Computed values

Within B3LYP, CuAu31S16 in R-3m is found to have a calculated energy band gap of 3.2 eV.
Within HSE06, Ba4In2Se5Te2 in P4/mbm, #127 is found to have a calculated energy band gap of 2.7 eV.